Simulation summary

Calculations on MgGaB4 (Immm, no. 71) with MACE-MPA-0 (machine-learned potential) (remark: without LO-TO splitting) yield a highest Γ-point phonon frequency of 699 cm⁻¹.